Relaxed structures from a DFT study of the gas-phase ligand exchange Cu(P(CH3)3)Cp + Al(CH3)3 → Cu(P(CH3)3)(CH3) + Al(CH3)2Cp

They can include metastable forms and fragments. Learned potentials proposed many of the starting structures.

A free molecule (4 C, 1 Cu, 12 H and 1 P atoms, singlet), relaxed in ωB97X-D3(BJ):
18
pbc="F F F"
Cu -1.532 -0.685 -0.216
C -3.285 -1.47 -0.462
H -3.452 -1.793 -1.506
H -4.096 -0.761 -0.213
H -3.433 -2.361 0.175
C 0.946 0.529 1.792
H 0.218 1.212 2.253
H 0.93 -0.415 2.356
H 1.951 0.973 1.854
P 0.463 0.208 0.065
C 1.86 -0.776 -0.565
H 2.822 -0.27 -0.39
H 1.73 -0.945 -1.644
H 1.869 -1.757 -0.067
C 0.722 1.827 -0.731
H 1.739 2.207 -0.547
H 0.561 1.73 -1.814
H -0.011 2.547 -0.34

An intermediate (1 Al, 11 C, 1 Cu, 23 H and 1 P atoms, singlet), relaxed in ωB97X-D3(BJ):
37
pbc="F F F"
Cu 0.372 -0.651 -0.261
C 3.027 1.467 -0.773
H 3.592 2.084 -1.489
H 3.711 0.756 -0.287
H 2.6 2.117 0.005
P 1.683 0.551 -1.591
C 2.555 -0.323 -2.932
H 3.146 0.372 -3.549
H 3.223 -1.082 -2.502
H 1.821 -0.836 -3.571
C 0.781 1.86 -2.478
H 0.287 2.509 -1.742
H 0.002 1.399 -3.102
H 1.45 2.461 -3.112
C 0.857 -2.215 1.253
H 1.784 -2.549 0.78
C -0.336 -2.993 1.402
H -0.518 -3.965 0.939
C -1.226 -2.288 2.201
H -2.23 -2.608 2.485
C -0.639 -1.02 2.536
H -0.946 -0.389 3.377
C 0.686 -1.009 1.966
H 1.452 -0.258 2.167
Al -1.678 0.192 1.067
C -1.748 -0.816 -0.732
H -1.088 -1.351 -1.451
H -2.472 -1.586 -0.423
H -2.285 -0.073 -1.348
C -3.552 0.301 1.666
H -4.151 0.943 0.995
H -3.633 0.741 2.676
H -4.051 -0.683 1.699
C -0.749 1.952 1.028
H 0.325 1.915 0.778
H -1.232 2.637 0.307
H -0.82 2.439 2.017

The reactants' complex (1 Al, 11 C, 1 Cu, 23 H and 1 P atoms, singlet), relaxed in ωB97X-D3(BJ):
37
pbc="F F F"
Cu -0.736 -0.65 -0.045
C -0.412 -1.29 -3.256
H -0.12 -0.957 -4.265
H -1.486 -1.523 -3.246
H 0.139 -2.207 -3.002
P -0.064 -0.015 -2.002
C -0.927 1.44 -2.672
H -0.607 1.655 -3.703
H -2.01 1.249 -2.659
H -0.726 2.311 -2.034
C 1.69 0.355 -2.3
H 2.289 -0.542 -2.092
H 2.025 1.148 -1.619
H 1.849 0.668 -3.343
C -0.689 -1.555 1.953
H 0.176 -1.645 2.61
C -1.158 -2.558 1.056
H -0.666 -3.509 0.852
C -2.389 -2.112 0.504
H -3.005 -2.663 -0.208
C -2.689 -0.833 1.047
H -3.575 -0.234 0.833
C -1.644 -0.479 1.948
H -1.63 0.392 2.602
Al 0.965 0.781 1.635
C 0.41 2.408 0.654
H 0.742 3.287 1.237
H 0.833 2.519 -0.356
H -0.687 2.485 0.567
C 0.821 0.991 3.589
H 0.738 0.051 4.159
H -0.014 1.643 3.898
H 1.747 1.486 3.94
C 2.464 -0.349 1.012
H 2.181 -1.086 0.244
H 3.291 0.257 0.599
H 2.876 -0.919 1.863
